First-principles data

MgO (magnesium oxide), Sc_Mg–Sc_Mg center, charge +1, spin 1/2, about D2h symmetry, nucleus: O with 4 Mg at 2.06 to 2.16 Å and 2 Sc at 2.15 to 2.16 Å, 2.15 Å from the atom with the most spin, mean of 2 alike by PBEsol on HSE06 geometries → isotropic part of the ¹⁷O hyperfine tensor 3.83 MHz, ¹⁷O anisotropic hfi parameter (A∥ − a)/2 -3.81 MHz, ∫(ρ↑ − ρ↓) dV over the atom's Voronoi cell 0.048 electrons
α-Al2O3 (R-3c), Ge on Al's site next to Ge on Al's site, charge +1, spin 1/2, about C3 symmetry, nucleus: O with 4 Al at 1.85 to 1.97 Å, 4.19 Å from the atom with the most spin, mean of 3 alike by DD-PBE0 on HSE06 geometries (remark: this charge is never the stable one) → isotropic part of the ¹⁷O hyperfine tensor -3.94 MHz, ¹⁷O anisotropic hfi parameter (A∥ − a)/2 -0.58 MHz, C_Q(¹⁷O) 2.24 MHz, ∫(ρ↑ − ρ↓) dV over the atom's Voronoi cell 0.003 electrons